Simulation summary

[r²SCAN] Pt2PdSn in P4/mmm, (100) surface, ending in PtSn over PtPd: work function = 4.58 eV